Simulation summary

1. CuAu-ordered GaAlAs2, H_i, alloy with an ordered atomic arrangement: r2SCAN with HSE06 band edges (remark: a lower state may be missing) (+1/-1) transition level above the valence band 0.88 eV, (+1/-1) transition level below the conduction band 0.97 eV
2. Hf0.5Zr0.5O2:Gd (Pca2₁, 6.25% cation-site substitution, 1.56% of O sites vacant for charge balance), (111) thin film, in-plane biaxial strain +2%, one Hf15Zr15Gd2O63 quasirandom supercell, homogeneous ferroelectric switching along the polar/spacer layer-exchange path: PBEsol (remark: not checked against measurements) end-point energy difference of the switching path (final minus initial) at fixed dopant arrangement 10.6 meV per formula unit, spontaneous polarisation along c, taken as half the switched charge 42.7 μC/cm²
3. amorphous Ga2O3, Ga atom (neighbours O at 1.87, 1.87 and 1.92 Å; H at 1.56 Å; nearest metal Ga at 2.85 Å; 1.56 Å from the defect) at an O vacancy holding one H (charge -1; as H on metal; the missing O was bonded to 3 Ga; nearest metals Ga at 1.5 Å, Ga at 1.7 Å, Ga at 2.2 Å, Ga at 2.9 Å and Ga at 3.4 Å): r2SCAN ΔSCF (remark: not checked against measurements; a learned potential made the glass; metals trap two of the electrons, and in HSE06 such forms are almost never as stable as charge +1; includes a lasting rearrangement of the glass; without the cell's charged background, about 0.2 eV higher per unit of positive charge) Ga 2p binding energy relative to the average for gallium in the defect-free film -0.39 eV
4. gas-phase reaction YMe3 → YMe2 + Me: PBE0-D3(BJ) (remark: not checked against measurements) bond dissociation enthalpy, ΔH_298 261.7 kJ/mol, reaction entropy change at 298 K, 1 bar 138 J/(mol K)
5. CH3CHOH adsorbed on Ru(0001): rev-vdW-DF2 net adsorbate charge (Bader partitioning of the electron density) -0.23 e, work function shift on adsorption at 1 adsorbate per 1.02 nm² -0.65 eV, ω_max of the adsorbate (harmonic) 3501 cm⁻¹
6. a free-standing (112) film of 8 cation layers cut from tetragonal (P42/nmc) ZrO2, indexed on a 3.6 × 3.6 × 5.2 Å cell, with 4 H2O taken up on each face per 37 Å² cell: one-shot HSE06 on r2SCAN+rVV10 orbitals and geometries (remark: not checked against measurements; it may have no barrier to the lower form; only metastable) energy with respect to the bulk monoclinic (P21/c) phase and isolated H2O at 0 K -16.8 meV per cation
7. SiF2CH3* → SiFCH3* + F* step on the Ni-terminated δ-Ni2Si(100) slab (axes b < a < c): RPBE//rev-vdW-DF2 (remark: not checked against measurements) reaction energy with each species adsorbed separately 0.71 eV
8. Ba-doped antipolar orthorhombic Pbca ZrO2 with 6.25% Ba on the cation sites and 3.12% charge-compensating O vacancies on the O sites, zero external stress, random alloy modelled by one Zr30Ba2O62 SQS: r2SCAN (remark: not checked against measurements) minimum pseudocubic lattice parameter 5.049 Å, intermediate axis length of the pseudocubic unit cell 5.166 Å, longest pseudocubic lattice parameter 5.316 Å
9. the gas-phase dissociative ionization e⁻ + BF3(py) → BF3 + pyridine⁺ + 2 e⁻, py: pyridine: r2SCAN-D4//ωB97X-D3(BJ) (remark: not checked against measurements) thermochemical onset at 0 K 9.86 eV
10. gaseous TaCl5(SMe2), name: pentachloro(dimethyl sulfide)tantalum: ωB97X-D3(BJ) Hirshfeld partial charge on tantalum 0.52 e, min. signed Hirshfeld charge on one Cl atom -0.18 e, max. Hirshfeld charge on one Cl atom -0.11 e, Hirshfeld charge on the dimethyl sulfide ligand 0.26 e
11. gas-phase protolysis NiCp2 + CH3OH → Ni(CH3O)Cp + CpH: PW6B95-D3(BJ)//ωB97X-D3(BJ) (remark: the same calculation in ωB97M-V missed its lab check on activation energies) enthalpy of activation at 298 K (triplet pathway, from separated reactants) 101.4 kJ/mol
12. gas-phase dissociative electron attachment e⁻ + Mg(NH2)(NEt2) → Mg(NEt2)⁻ + NH2: PBE0-D3(BJ)//ωB97X-D3(BJ) (remark: not checked against measurements) thermochemical onset at 0 K 2.42 eV
13. AlN, V_Al-B_Al, charge 0, spin 3/2, about C1 symmetry, nucleus: Al with 4 N at 1.86 to 1.91 Å, 5.28 Å from the atom with the most spin: DD-PBE0 on HSE06 geometries (remark: the sign means little, as η is near 1) ²⁷Al quadrupolar coupling constant -2.74 MHz
14. gaseous SnF4(NCMe), name: (acetonitrile)tetrafluorotin: ωB97X-D3(BJ) centre-to-ligand Sn–F distance 1.897 Å, Sn–N distance 2.305 Å, smallest F–Sn–F bond angle 99 deg, maximum F-Sn-F angle 118 deg, smallest angle subtended at tin by its fluorine and nitrogen neighbours 81 deg, θ_max(F–Sn–N) 180 deg
15. the gas-phase reaction Y(OiPr)3 → Y(OH)(OiPr)2 + propene: PBE0-D3(BJ) (remark: not checked against measurements) Δ‡H at 298 K (one step) 271.4 kJ/mol, one-step activation entropy at 298 K and 1 bar -4 J/(mol K)
16. the reaction CH2CCHCCH2* → CH2CCHCCH* + H* on Al/Rh-terminated RhAl(110): rev-vdW-DF2 (remark: the barrier may be far too high, as the path may not begin at the reactant's lowest pose) d(C–H) at the transition state for the bond being cleaved 1.59 Å, transition-state imaginary-mode wavenumber with immobile slab atoms, sign dropped 787 cm⁻¹, q_ads(TS), net Bader charge -1.47 e, ZPE(TS) − ZPE(reactant state) -0.15 eV
17. the gas-phase dissociative ionization e⁻ + HfMeF2 → HfF2⁺ + CH3 + 2 e⁻: PBE0-D3(BJ)//ωB97X-D3(BJ) (remark: not checked against measurements) thermochemical onset at 0 K 10.68 eV
18. oxygen interstitial (O_i) in the vicinity of the bixbyite In2O3(001)–amorphous Al2O3 interface, layer: amorphous Al2O3, distance from interface 2: 1.9 Å, bonded atoms: 2 Al + 1 In (charge +2), 4 Al (charge -2): HISS (remark: one site in one model; the defect moves or rebonds away from this site; its depth differs with its charge; the same calculation in HSE06 missed its lab check) E_V-referenced ε(+1/0) of bixbyite In2O3 1.59 eV
19. low-density a-InGaZnO4 (ρ = 5.24 g/cm³), Ga atom (neighbours O at 1.80, 1.83, 1.85 and 1.86 Å; nearest metal In at 2.98 Å; 4.4 Å from the defect) at an O vacancy (charge +1; the missing O was bonded to 2 Ga and 1 Zn; nearest metals Ga at 1.8 Å, Zn at 2.1 Å, Ga at 2.7 Å, Zn at 3.1 Å and Zn at 3.6 Å): HSE06 on r2SCAN geometries (remark: not checked against measurements; a learned potential made the glass; this method's Ga and In couplings were 30 to 70% too small in two measured radicals; the isotropic part lacks core polarization; this form is never the stable one in HSE06) ⁶⁹Ga isotropic HFC constant 56.6 MHz, principal ⁶⁹Ga hyperfine coupling constant of smallest magnitude 54.0 MHz, principal ⁶⁹Ga HFCC (middle in magnitude) 54.3 MHz, largest-magnitude principal component of the gallium-69 hyperfine interaction 61.5 MHz
20. 4H-SiC, V_Si-C_Si, 4H phase, S = 3/2 center at the Si h site and Si k site, net charge -1 e, local symmetry close to Cs: DD-PBE0 on HSE06 geometries sum of C atomic spin populations 2.83 electrons, sum of Si atomic spin populations 0.17 electrons
21. amorphous 2:1:3 indium-gallium-zinc oxide, O atom (bonded to 2 In, 1 Ga and 1 Zn; 3.31 Å from the defect) at an O vacancy holding one H (charge +1; as H on metal; the missing O was bonded to 2 In and 1 Zn; nearest metals Zn at 1.8 Å, In at 2.0 Å, In at 2.3 Å, In at 3.3 Å and Zn at 3.5 Å): HSE06 on r2SCAN geometries (remark: such values missed their lab check; a learned potential made the glass) ¹⁷O quadrupole coupling constant (C_Q) 3.80 MHz
22. Ni3Si [Pm-3m], Ni_Si: RPBE (remark: it's magnetic in only some functionals) m_loc(Ni defect), sign relative to the total moment of the cell 0.00 μ_B
23. gas-phase reaction GeH3(NEtMe) → GeH3(NHMe) + C2H4: PBE0-D3(BJ) size of the imaginary frequency along the reaction coordinate at the transition state 1014 cm⁻¹, r‡(C···H), breaking 1.732 Å, r‡(N···C), breaking 1.565 Å, r‡(N···H), forming 1.139 Å
24. P substituting for Al at the RuAl(110)/Ti-terminated TiN(111) coincidence interface, substitutional on Al (1.5 Å from the interface plane, one solute per 1.64 nm²), 13:21 commensurate cells, misorientation 11.3°, TiN strains 1.7% and -1.2%: r2SCAN (remark: not checked against measurements; an idealized interface, with no sites tried inside the TiN) segregation energy E_seg (zero: solute substituting in bulk RuAl, negative: bound) -0.71 eV